Computed values

1. Σ3 (112)[1-10] symmetric tilt CSL boundary in CsCl-type RhAl with Al substituted by Ge, substituting on the most open Al site, one solute atom per 0.87 nm²: DFT (r2SCAN) (remark: not checked against measurements) solute binding energy relative to a substitutional site in bulk RhAl, negative if bound -0.44 eV